monoclinic ReVSe₃Te (Pm, No. 6), -3% biaxial strain in the (001) plane / mTASK / electronic DOS in a window of about ±0.2 eV centered on the Fermi energy: 0.219 states/eV per atom
tetragonal In₂CuPt₂MnTi₂ (P-4m2, No. 115), on the lattice of Ti2MnPt2CuAl2 / HSEsol / electronic DOS in a window of about ±0.2 eV centered on the Fermi energy: 0.130 states/eV per atom
Ti4GaSiC2 (P-6m2), on the lattice of Ti4CdSiC2 / r2SCAN+SOC / electronic DOS in a window of about ±0.2 eV centered on the Fermi energy: 0.384 states/eV per atom
Ga5Sn3 (P4/mmm) / optB88-vdW / electronic DOS in a window of about ±0.2 eV centered on the Fermi energy: 0.475 states/eV per atom